With DD-PBE0 on HSE06 geometries, we obtain for substitutional boron on the silicon site next to substitutional phosphorus on the silicon site in low quartz (silica) (charge +1, spin 1/2, about C1 symmetry, nucleus: O with 1 B at 1.46 Å and 1 Si at 1.67 Å, 2.17 Å from the atom with the most spin) an isotropic ¹⁷O hyperfine constant A_iso of -72.6 MHz, a ¹⁷O anisotropic HFCC A_aniso (A∥ = A_iso + 2A_aniso) of -73.6 MHz, a nuclear quadrupole coupling constant of ¹⁷O of 7.87 MHz and a site spin magnetisation (Voronoi-cell integration) of 0.440 electrons.